W₂MoS₃Se₃ (space group Cm) by SCAN+rVV10 => theoretical E_g 1.09 eV
intermetallic SrCuZn (space group P4/nmm) by hybrid DFT (HSE06) => theoretical E_g 0.00 eV